Calculated properties

- CoSi in P2<sub>1</sub>3, free-standing 0.55 nm diameter [110] nanowire, 14 atoms per repeat, as Co7Si7, 300 K, current along the wire: RPBE on rescaled r²SCAN geometries (remark: not checked against measurements; partly reconstructed from the ideal cut) G<sub>ball</sub> (ΔE<sub>F</sub> = -0.2 eV) 1.50 G₀, G<sub>ball</sub> (ΔE<sub>F</sub> = -0.1 eV) 1.41 G₀, G<sub>ball</sub> (ΔE<sub>F</sub> = +0.1 eV) 0.970 G₀, G<sub>ball</sub> (ΔE<sub>F</sub> = +0.2 eV) 0.508 G₀
- H-covered AlN(0001)-2×2 with N adatoms, reaction H* + H* → H2(g) (recombinative desorption) at an adatom and the nearest rest atom (N-H and Al-H), 1.00 nm² cell: transition-state theory on HSE06-D3(BJ)//r²SCAN+rVV10 (remark: r2SCAN+rVV10 missed its lab check on barriers) decadic logarithm of the unimolecular rate constant in s⁻¹ for barrier crossing at 1100 °C 2.6, decadic logarithm of the unimolecular rate constant in s⁻¹ for barrier crossing at 1350 °C 4.3, decadic logarithm of the unimolecular rate constant in s⁻¹ for barrier crossing at 1600 °C 5.5